First-principles data

compound, space group, case, method, strain energy [meV/atom], "average in-plane normal stress (+ tensile, − compressive) [GPa]"
MoFeAl6, "C2/m, no. 12", under biaxial strain of +1.2% in the (100) plane, MACE-MPA-0 (machine-learned potential), 3.534, 3.237